Simulation summary

1. an isolated pair of neutral Ag and La atoms, lowest electronic state found, head-on collision, by centre-of-mass energy: scalar-relativistic CCSD(T) (remark: not checked against measurements; less sure, as one determinant describes the pair poorly) distance of closest approach (at 10 eV) 1.761 Å, distance of closest approach (at 30 eV) 1.504 Å